Simulation summary

vdW-DF-cx predicts that Ge₄SnO₅ (I4) has a mean electron mass of 0.82 electron masses.
rVV10 predicts that the strontium lead chloride SrPbCl₆ (R3̄m) (keeping the SrPtCl₆ lattice) has a mean electron mass of 0.16 electron masses.